Mg2CdZnO4 in P3m1 by PBEsol+D3(BJ) -> volume 12.8 Å³ per atom